Crystal	System	Functional	Remark	Result
amorphous In-Ga-Zn oxide (In:Ga:Zn = 1:1:4)	O atom (bonded to 1 In and 3 Zn; 3.05 Å from the defect) at interstitial H (charge -1; as a hydroxyl; nearest metals In at 2.5 Å, Zn at 2.7 Å, Zn at 2.7 Å, Zn at 2.7 Å and Zn at 2.7 Å)	HSE06 on r2SCAN geometries	such values missed their lab check; a learned potential made the glass; metals trap two of the electrons, and in HSE06 such forms are almost never as stable as charge +1; includes a lasting rearrangement of the glass	¹⁷O NMR quadrupolar coupling parameter C_Q 3.91 MHz
the reaction Al(acac)Cl2* → Al(acac)Cl* + Cl* on Al/Ni-terminated NiAl(110)	acac: acetylacetonate	harmonic transition-state theory on RPBE//rev-vdW-DF2	the reactant is unbound in this method, so this means little	log10(k$_f$/s⁻¹) at 200 °C 13.0; log10(k$_f$/s⁻¹) at 300 °C 13.0; log10(k$_f$/s⁻¹) at 400 °C 12.9